DFT results

Task: estimate the r2SCAN+rVV10 result for P63/mmc MoS2(0001) on P31c Si3N4(10-10).
Answer: W<sub>sep</sub> 0.668 J/m2, shortest distance across the interface 2.31 Å and potential step due to the interface dipole -0.958 eV

Task: estimate the r2SCAN+rVV10 result for hexagonal LaSeF(10-12) on rhombohedral Sb<sub>2</sub>Te<sub>3</sub>(0001), fit 2.
Answer: W<sub>sep</sub> 0.419 J/m2, shortest distance across the interface 3.27 Å and potential step due to the interface dipole -0.167 eV

Task: estimate the r2SCAN+rVV10 result for cubic Al(100) on orthorhombic BaAu<sub>2</sub>P<sub>4</sub>(111), fit 3 (remark: this method failed a lab check: work of separation).
Answer: W<sub>sep</sub> 1.79 J/m2

Q: What does r2SCAN+rVV10 give for P-62m CaAgP(10-10) on F-43m GaAs(111)B?
A: The W<sub>sep</sub> is 1.80 J/m2 and the shortest distance across the interface is 2.35 Å.

Task: estimate the r2SCAN+rVV10 result for cubic Al(111) on hexagonal LaCu<sub>2</sub>(0001).
Answer: W<sub>sep</sub> 2.63 J/m2, shortest distance across the interface 2.38 Å and work function difference (Al minus LaCu<sub>2</sub>) -0.222 eV

Q: What does r2SCAN+rVV10 give for F-43m InAs(100) on P63/mmc MoTe2(0001), fit 2?
A: The W<sub>sep</sub> is 0.327 J/m2, the shortest distance across the interface is 3.20 Å and the potential step due to the interface dipole is 0.314 eV.

Task: estimate the r2SCAN+rVV10 result for rhombohedral Y<sub>2</sub>C(0001) on cubic Ag<sub>2</sub>MoO<sub>4</sub>(111) (remark: this method failed a lab check: work of separation).
Answer: W<sub>sep</sub> 3.86 J/m2

Q: What does r2SCAN+rVV10 give for a film of Rh(001) on orthorhombic perovskite-type YAlO<sub>3</sub>(100) (remark: this method failed a lab check: a work of adhesion's change between two substrates)?
A: The W<sub>sep</sub> is 1.66 J/m2, the work of adhesion (capped at twice the metal surface energy) is 1.66 J/m2 and the wetting angle is 117 deg.